First-principles data

Within r²SCAN, the (11-20) LiSrP surface (space group P-6m2, hexagonal) (film thickness 8.5 Å) is found to have an electron affinity of 2.2 eV. the (11-20) YScCTe surface (space group P63mc, hexagonal) (film thickness 9.2 Å) was studied in HSE (remark: doubtful: this k-mesh is coarse for a metal), where its electron affinity equals 3.7 eV. Within r²SCAN, the (11-20) SrNiH6 surface (space group R-3m, rhombohedral) (film thickness 11.6 Å) is found to have an electron affinity of 3.6 eV. The (100) surface of Pb4AsI5 (space group C2/m) (9.6 Å film) was studied in GGA-PBEsol, where its electron affinity equals 4.0 eV.